Q: What does r2SCAN give for the Rh-Ir-Cu compound Rh9Ir2Cu (P4/mmm)?
A: The mean Bader atomic volume of rhodium is 13.7 Å^3, the mean Bader atomic volume of iridium is 15.2 Å^3 and the mean Bader atomic volume of copper is 10.6 Å^3.

Q: What does r2SCAN give for YScMo2 (P4mm)?
A: The mean Bader atomic volume of yttrium is 20.4 Å^3, the mean Bader atomic volume of scandium is 15.8 Å^3 and the mean Bader atomic volume of molybdenum is 24.3 Å^3.

Q: What does r2SCAN give for CeZnGeH (P3m1)?
A: The mean Bader atomic volume of cerium is 21.0 Å^3, the mean Bader atomic volume of zinc is 14.6 Å^3, the mean Bader atomic volume of germanium is 25.5 Å^3 and the mean Bader atomic volume of hydrogen is 6.8 Å^3.

Q: What does r2SCAN give for Cu2MnSnSeS3 (Cm)?
A: The mean Bader atomic volume of copper is 14.3 Å^3, the mean Bader atomic volume of manganese is 14.3 Å^3, the mean Bader atomic volume of tin is 19.4 Å^3, the mean Bader atomic volume of selenium is 29.4 Å^3 and the mean Bader atomic volume of sulfur is 25.7 Å^3.

Task: estimate the r2SCAN+rVV10 result for Rb4CeSc3Te8 (rubidium cerium scandium telluride) (R-3m).
Answer: mean Bader atomic volume of rubidium 29.6 Å^3, mean Bader atomic volume of cerium 22.2 Å^3, mean Bader atomic volume of scandium 12.3 Å^3 and mean Bader atomic volume of tellurium 48.2 Å^3

Task: estimate the r2SCAN result for the Y-Rh-Pd-Ga compound YRhPd2Ga4 (R-3m).
Answer: mean Bader atomic volume of yttrium 16.8 Å^3, mean Bader atomic volume of rhodium 16.7 Å^3, mean Bader atomic volume of palladium 19.6 Å^3 and mean Bader atomic volume of gallium 15.5 Å^3

Task: estimate the r2SCAN result for RaRhF5 (radium rhodium fluoride) (Immm).
Answer: mean Bader atomic volume of radium 26.4 Å^3, mean Bader atomic volume of rhodium 12.2 Å^3 and mean Bader atomic volume of fluorine 13.3 Å^3

Q: What does r2SCAN give for the Sr-Pd-Ag compound Sr3PdAg (P2_1/c)?
A: The mean Bader atomic volume of strontium is 26.1 Å^3, the mean Bader atomic volume of palladium is 47.5 Å^3 and the mean Bader atomic volume of silver is 47.7 Å^3.

Q: What does r2SCAN give for ThMn12 (I-4m2)?
A: The mean Bader atomic volume of thorium is 23.8 Å^3 and the mean Bader atomic volume of manganese is 15.6 Å^3.

Q: What does r2SCAN give for Sc6FeGe2 (scandium iron germanide) (P-62m)?
A: The mean Bader atomic volume of scandium is 13.3 Å^3, the mean Bader atomic volume of iron is 35.9 Å^3 and the mean Bader atomic volume of germanium is 33.7 Å^3.

Q: What does r2SCAN give for RbLi3Cd4F12 (Im-3)?
A: The mean Bader atomic volume of rubidium is 21.5 Å^3, the mean Bader atomic volume of lithium is 3.6 Å^3, the mean Bader atomic volume of cadmium is 14.1 Å^3 and the mean Bader atomic volume of fluorine is 15.1 Å^3.

Q: What does r2SCAN give for BaHf2N3 (barium hafnium nitride) (Immm)?
A: The mean Bader atomic volume of barium is 23.1 Å^3, the mean Bader atomic volume of hafnium is 12.1 Å^3 and the mean Bader atomic volume of nitrogen is 15.0 Å^3.

Q: What does r2SCAN give for La2Au4Sn3Ge (P-4m2)?
A: The mean Bader atomic volume of lanthanum is 24.2 Å^3, the mean Bader atomic volume of gold is 25.8 Å^3, the mean Bader atomic volume of tin is 21.9 Å^3 and the mean Bader atomic volume of germanium is 20.0 Å^3.

Task: estimate the r2SCAN result for the Mn-Au-Sn compound MnAuSn2 (P-3m1).
Answer: mean Bader atomic volume of manganese 14.2 Å^3, mean Bader atomic volume of gold 24.6 Å^3 and mean Bader atomic volume of tin 24.5 Å^3

Q: What does r2SCAN give for LaIn2Ge2 (lanthanum indium germanide) (P-3m1)?
A: The mean Bader atomic volume of lanthanum is 24.4 Å^3, the mean Bader atomic volume of indium is 24.8 Å^3 and the mean Bader atomic volume of germanium is 28.4 Å^3.

Task: estimate the r2SCAN result for ScHfZr2As4 (scandium hafnium zirconium arsenide) (P2/m).
Answer: mean Bader atomic volume of scandium 10.9 Å^3, mean Bader atomic volume of hafnium 14.2 Å^3, mean Bader atomic volume of zirconium 14.5 Å^3 and mean Bader atomic volume of arsenic 26.7 Å^3

Task: estimate the r2SCAN+U result for KCuCrF6 (potassium copper chromium fluoride) (Pnma).
Answer: mean Bader atomic volume of potassium 20.6 Å^3, mean Bader atomic volume of copper 8.9 Å^3, mean Bader atomic volume of chromium 7.4 Å^3 and mean Bader atomic volume of fluorine 13.9 Å^3

Task: estimate the r2SCAN result for KLi2RhF6 (potassium lithium rhodium fluoride) (C2/c).
Answer: mean Bader atomic volume of potassium 19.6 Å^3, mean Bader atomic volume of lithium 3.1 Å^3, mean Bader atomic volume of rhodium 12.2 Å^3 and mean Bader atomic volume of fluorine 14.9 Å^3

Q: What does r2SCAN+rVV10 give for W(PO4)2 (P-3m1)?
A: The mean Bader atomic volume of tungsten is 8.4 Å^3, the mean Bader atomic volume of phosphorus is 2.7 Å^3 and the mean Bader atomic volume of oxygen is 14.4 Å^3.

Task: estimate the r2SCAN+rVV10 result for PdTiTe2 (palladium titanium telluride) (P2_1/c).
Answer: mean Bader atomic volume of palladium 19.0 Å^3, mean Bader atomic volume of titanium 10.9 Å^3 and mean Bader atomic volume of tellurium 34.8 Å^3

Q: What does r2SCAN give for CaAu3Sb2 (calcium gold antimonide) (Immm)?
A: The mean Bader atomic volume of calcium is 13.7 Å^3, the mean Bader atomic volume of gold is 25.1 Å^3 and the mean Bader atomic volume of antimony is 24.5 Å^3.

Q: What does r2SCAN+rVV10 give for Cs2TlSbBr6 (P2_1/c)?
A: The mean Bader atomic volume of cesium is 40.4 Å^3, the mean Bader atomic volume of thallium is 30.4 Å^3, the mean Bader atomic volume of antimony is 20.3 Å^3 and the mean Bader atomic volume of bromine is 41.7 Å^3.

Q: What does r2SCAN give for the Cr-Mn-Rh compound Cr5MnRh6 (Cmmm)?
A: The mean Bader atomic volume of chromium is 10.4 Å^3, the mean Bader atomic volume of manganese is 10.7 Å^3 and the mean Bader atomic volume of rhodium is 16.8 Å^3.

Task: estimate the r2SCAN result for the Ca-In-Ga compound Ca5In4Ga (P4/mmm).
Answer: mean Bader atomic volume of calcium 15.4 Å^3, mean Bader atomic volume of indium 40.5 Å^3 and mean Bader atomic volume of gallium 35.8 Å^3

Q: What does r2SCAN give for Tm5Pt4 (Pnma)?
A: The mean Bader atomic volume of thulium is 15.5 Å^3 and the mean Bader atomic volume of platinum is 29.7 Å^3.

Q: What does r2SCAN+rVV10 give for Rb4Ce3PuS8 (rubidium cerium plutonium sulfide) (R-3m)?
A: The mean Bader atomic volume of rubidium is 28.1 Å^3, the mean Bader atomic volume of cerium is 20.7 Å^3, the mean Bader atomic volume of plutonium is 21.1 Å^3 and the mean Bader atomic volume of sulfur is 34.1 Å^3.

Q: What does r2SCAN+rVV10 give for Bi2CuSnSe5 (Cmc21)?
A: The mean Bader atomic volume of bismuth is 25.4 Å^3, the mean Bader atomic volume of copper is 14.6 Å^3, the mean Bader atomic volume of tin is 20.5 Å^3 and the mean Bader atomic volume of selenium is 29.1 Å^3.

Task: estimate the r2SCAN+rVV10 result for TlMoO2F3 (Imma).
Answer: mean Bader atomic volume of thallium 29.1 Å^3, mean Bader atomic volume of molybdenum 8.9 Å^3, mean Bader atomic volume of oxygen 16.3 Å^3 and mean Bader atomic volume of fluorine 13.8 Å^3

Task: estimate the r2SCAN result for the Sr-Pd-Cu-In compound SrPd4CuIn2 (R-3m).
Answer: mean Bader atomic volume of strontium 19.9 Å^3, mean Bader atomic volume of palladium 21.5 Å^3, mean Bader atomic volume of copper 12.1 Å^3 and mean Bader atomic volume of indium 18.7 Å^3

Q: What does r2SCAN give for Ba3Ga2Si3 (barium gallium silicide) (Cmcm)?
A: The mean Bader atomic volume of barium is 29.3 Å^3, the mean Bader atomic volume of gallium is 21.1 Å^3 and the mean Bader atomic volume of silicon is 30.5 Å^3.

Q: What does r2SCAN give for the Ca-Ag compound CaAg4 (I4/m)?
A: The mean Bader atomic volume of calcium is 12.9 Å^3 and the mean Bader atomic volume of silver is 21.3 Å^3.

Task: estimate the r2SCAN+U+rVV10 result for Rb2NaCrI6 (rubidium sodium chromium iodide) (C2/m).
Answer: mean Bader atomic volume of rubidium 30.6 Å^3, mean Bader atomic volume of sodium 9.5 Å^3, mean Bader atomic volume of chromium 11.9 Å^3 and mean Bader atomic volume of iodine 50.2 Å^3